First-principles data

We ran rigid-ion Morse (force field) on BaAl2ZrO6 (P21/c) (-2.4% biaxial strain parallel to (001)) and found that its average volume per atom is 13.0 Å³/atom.

When SnPtS4 (Imma) is calculated with r²SCAN, the average volume per atom is 22.2 Å³/atom.

When VHfPtSe6 (P3m1) is calculated with rev-vdW-DF2, the net magnetic moment μ is 0.13 Bohr magnetons per atom.

We ran HSE06 on FePt3Ni2 (P1) (Cm ordered phase) and found that its computed band-gap energy is 0.00 eV.

We ran PET-MAD-S 1.6 (machine-learned potential) on RuCu3Al3 (R3m) and found that its lowest zone-centre optic mode frequency (negative when imaginary) is 63.66 cm-1.

When Cu2CdSnS2Se2 (Amm2) is calculated with rMS-RPBEl (remark: doubtful: it includes the strain energy of another functional's geometry), the ΔE relative to the Fmm2 configuration is -0.344 meV per atom.

We ran PBEsol+U on UNCl (P4/nmm) and found that its net magnetic moment μ is 0.67 Bohr magnetons per atom.

We ran vdW-DF-cx on C3H3IO2 (Cmce) (under an applied pressure of 0.5 GPa) (remark: doubtful) and found that its mh* (harmonic average over directions) is 2.720 m_0.